DFT results

Bi4Sb2Se4S2Te3 [P-1] | r2SCAN-L (remark: doubtful: it includes the strain energy of another functional's geometry) | ΔH_mix relative to Bi6Se4S2Te3 (P-1) and Sb6Se4S2Te3 (P-1) -1.959 meV per atom
BiSb5Se4S2Te3 [P1] | r2SCAN (remark: doubtful: it includes the strain energy of another functional's geometry) | ΔH_mix relative to Bi6Se4S2Te3 (P-1) and Sb6Se4S2Te3 (P-1) -0.044 meV per atom